Computed values

Formula	Space group	Theory	CIE 1976 lightness	a* coordinate in CIELAB color space	Yellowness (b*)	Colour coordinate C* (CIELAB)
AlSnS2	R-3m	r2SCAN	72	-3	12	12
YPtAl4	Cmcm, no. 63	r2SCAN	80	2	0.00	2
Sc3IrGa3Sn2	P-62m, no. 189	r2SCAN	76	3	-5	6
LaMgRh2Ga2	P-3m1, no. 164	r2SCAN	77	3	5	6
SrYPt2	P4/mmm, no. 123	r2SCAN	78	-2	5	5
La2Pt3CuSn4	P-4m2, no. 115	r2SCAN	76	-3	11	11
LaIn6Sn	Cmmm, no. 65	r2SCAN	91	1	3	3
Ca3PtAl3Sn2	P-62m, no. 189	r2SCAN	80	-1	7	7
C14 MoBe2	P63/mmc, no. 194	r2SCAN	81	3	0.00	3
La2CoN3	Immm, no. 71	r2SCAN	61	1	0.00	1
Y3ThRu4	R-3m	r2SCAN	73	4	4	6
Sc2MgIr4Ga	P4/mmm, no. 123	r2SCAN	80	0.00	16	16